Calculated properties

ordered CsFeSn0.125Si1.875O6 (space group #1) | r²SCAN+U | net magnetic moment μ: 0.0 μB per atom
RbK6Mo3O13 (space group P-1) | r²SCAN+U | elastic shear modulus: 12 GPa | Young's modulus: 31 GPa
CHfO2Sc2 (space group #194) | DFT (r2SCAN) | density: 7.34 g cm⁻³ | energy above the convex hull of competing phases: 273 meV atom⁻¹ | cohesive energy per atom: 6.89 eV/atom | density of states at the Fermi level: 0.08 per eV per atom
CoGe2O6 (space group #136) | DFT (r2SCAN) | formation energy from the elements: -1.6 eV/atom
AsClMg2 (space group #166) | HSE06+D3 | calculated smallest direct gap: 2.80 eV | density: 2.66 g cm⁻³
IrLi3 (space group #187) | r²SCAN+rVV10 | density: 5.87 g cm⁻³ | cohesive energy per atom: 3.17 eV/atom | density of states at the Fermi level: 0.503 per eV per atom
CoCu11Ni4 (space group #160) | DFT (r2SCAN) | density: 9.24 g cm⁻³ | energy above the convex hull of competing phases: 43 meV atom⁻¹ | cohesive energy per atom: 4.10 eV/atom | density of states at the Fermi level: 0.57 per eV per atom
Ca4SiTe2 (space group #9) | hybrid DFT (HSE06) | calculated VBM–CBM gap: 1.4 eV
Li2Mo2O7 (space group #2) | r²SCAN+rVV10 | net magnetic moment μ: 0.0 μB per atom
Ce6MgN8 (space group Fm-3m) | DFT (r2SCAN) | bulk modulus: 152 GPa
LiMg2AlO4 (space group Pmc21), (011) surface | DFT (r2SCAN) (remark: may be polar) | γ_surf: 1.8 J/m²
GaNaTe2 (space group #140) | the study of doping limits (r²SCAN+rVV10, against HSE06's band edges) | p-type Fermi-level pinning energy above the valence-band maximum: -0.24 eV | n-type Fermi-level pinning position below the conduction band edge: -0.17 eV